Computed values

When H in place of one Al atom 5.5 Å below the Al-terminated γ-TiAl(110) surface (indices of the four-atom cell, H sits at the side of the vacancy, whose formation is included) is calculated with RPBE on rescaled rev-vdW-DF2 geometries (remark: the same calculation in rev-vdW-DF2 missed its lab check on pure metals), the substitution energy (H taken from gaseous ½ H2, Al returned to solid Al) is 2.11 eV. When the reaction H2* → 2 H* on Al-terminated D023-ZrAl3(110) is calculated with r²SCAN+rVV10//rev-vdW-DF2 (remark: the same calculation in rev-vdW-DF2 missed its lab check; DFT didn't follow the whole path), the activation barrier from the adsorbed reactant is 0.51 eV and the energy of the transition state relative to the gas-phase reactant is 0.46 eV. When indium-doped α-Ga2O3 (R-3c), 3.12% Ga-site substitution, 1.3×10²¹ cm⁻³ (neutral dopants arranged periodically, fixed undoped r2SCAN cell, without spin-orbit interaction) is calculated with TASK on r²SCAN geometries (remark: the same calculation in HSE06 missed its lab check), the calculated change in the band gap on doping (between the host-like band edges) is 0.004 eV. When the reaction CH3OH* → CH3* + OH* on Mo(110) precovered with 1.1 PhMe per nm² (1.75 nm² cell) is calculated with r²SCAN+rVV10//rev-vdW-DF2 (remark: the same calculation in rev-vdW-DF2 missed its lab check on clean surfaces' barriers), the activation barrier from the adsorbed reactant is 0.90 eV and the reverse activation barrier from the separately adsorbed products is 3.09 eV. When V-substituted 2H-MoSe2 (P63/mmc, 4.17% of Mo replaced, N_V = 6.7×10²⁰ cm⁻³) (layered crystal in bulk form, neutral dopant superlattice, r2SCAN+rVV10 cell parameters of the undoped host, SOC excluded) is calculated with HSE06 on r²SCAN+rVV10 geometries (remark: not checked against measurements), the band velocity relative to the undoped band's (corrected for the array's band folding, at the Fermi surface) is 0.95, the spectral weight kept by the unfolded band (at the Fermi surface) is 78 %, the share of the band on V (at the Fermi surface) is 11 % and the share of the band on the replaced atom before doping (at the Fermi surface) is 3.2 %. We ran harmonic transition-state theory on r²SCAN+rVV10//rev-vdW-DF2 on SiHF2(ads) → SiF2(ads) + H(ads) on the Pt(111) surface (remark: the same calculation in rev-vdW-DF2 missed its lab check on barriers; the saddle is mainly another motion than the bond's breaking) and found that its log10 of the forward rate constant in s⁻¹ (200 °C) is 11.9, its log10 of the forward rate constant in s⁻¹ (300 °C) is 11.9, its log10 of the forward rate constant in s⁻¹ (400 °C) is 12.0 and its log10 of the backward rate constant in s⁻¹ (300 °C, per site at unit coverages) is 0.8. We ran r²SCAN+rVV10 on the band of the Si-O stretch of O bonded to Mo and Si (mixed with the Si-O stretch of OH bonded to Si; Mo-O stretch of O bonded to Mo and Si; one mode per cell) at the reacting site after the step O-MoCl4* + N2H4 → O-MoCl3(NHNH2)* + HCl (earlier: MoCl5 binds at O-H and loses Cl as HCl) on OH-terminated α-cristobalite SiO2(101) with 4.9 single Si-OH groups per nm² (1.6 nm² surface cell) (remark: the product may have lower forms) and found that its mean length of the stretching bonds is 1.630 Å, its Cartesian force constant between the bond's two atoms (along the bond) is 21.2 eV/Å² and its share of the named motion in the band is 41 %. We ran r²SCAN+rVV10//rev-vdW-DF2 on an adsorbate layer of CH3O on Ni2Al3(10-11) with Al termination (supercell area of 1.21 nm²) (remark: not checked against measurements; the surface itself rearranges; at best metastable in rev-vdW-DF2; may be far too high, as forms that rebuild the surface were set aside) and found that its mean formation energy per adsorbate (13.2 per nm², against CH4(g), H2O(g) and H2(g)) is 0.49 eV. When interstitial Cu in Ga3AlP4 (P-43m) (an ordered alloy, in the growth that favours it most, with chemical potentials relative to the elements of 0 eV for Cu) is calculated with r²SCAN with HSE06 band edges (remark: a lower state may be missing; not checked against measurements), the formation energy with Fermi level at valence band top (charge +1) is 0.41 eV, the formation energy with Fermi level at valence band top (charge 0) is 2.58 eV and the formation energy with Fermi level in mid gap is 1.55 eV. We ran r²SCAN on platinum incorporated on the niobium sublattice in ferroelectric LiNbO3 (remark: the spin is unsure) and found that its unpaired electrons (charge -1) is 0.0, its unpaired electrons (charge -2) is 1, its local moment on the Pt atom (charge +4, in its PAW sphere) is 0.23 μB, its local moment on the Pt atom (charge +3, in its PAW sphere) is 0.61 μB, its local moment on the Pt atom (charge +2, in its PAW sphere) is 0.81 μB and its local moment on the Pt atom (charge +1, in its PAW sphere) is 0.62 μB. When the reaction SiH4* → SiH3* + H* on Si-terminated IrSi(011) (axes b < a < c) precovered with 4.4 PF3 per nm² (supercell area of 1.57 nm²) is calculated with r²SCAN+rVV10//rev-vdW-DF2 (remark: the same calculation in rev-vdW-DF2 missed its lab check on clean surfaces' barriers; an adsorbed state may be short-lived; the saddle is mainly another motion than the bond's breaking), the reverse activation barrier from the separately adsorbed products is 1.05 eV. We ran LDA on aluminum-doped Hf0.25Zr0.75O2 in the polar Pca2_1 phase, Al on 6.25% of cation sites with compensating V_O on 1.56% of O sites (zero external stress, one Zr23Hf7Al2O63 SQS supercell, one domain, index 1 for the long axis and 3 for the polar axis, pointing along P relative to fluorite) (remark: not checked against measurements; functionals disagree widely) and found that its piezoelectric constant d33 is -3.7 pm/V and its piezoelectric constant d33,f of a clamped film (along c) is -5.53 pm/V.